First-principles data

- Si(OH)₂-Si + HF reaction in water (Si–Si cleavage, (100)-like edge of the H-capped Si10 cage), 3 additional explicit water molecules, 1 M etchant, associative mechanism: r²SCAN-D4/SMD//B3LYP-D4 (remark: this method missed its lab check; the vibrations don't confirm a saddle) Gibbs energy barrier at 25 °C (largest rise from the reactants or any minimum reached first) 54.6 kJ/mol, log10 of the Eyring rate per bond in s⁻¹ (25 °C, 1 mol/L of etchant) 3.2
- the aqueous cleavage of the Si-O bond of Si(OH)2F-OSi(OH)3 (a cluster model of SiO2) by H3PO4 with H3O⁺, 3 further explicit waters, etchant at 1 mol/L, its parts already together, associative path: r²SCAN-D4/SMD//B3LYP-D4 (remark: this method missed its lab check) Gibbs energy barrier at 25 °C (largest rise from the reactants or any minimum reached first) 50.8 kJ/mol, log10 of the Eyring rate per bond in s⁻¹ (25 °C, 1 mol/L of preassociated etchant) 3.9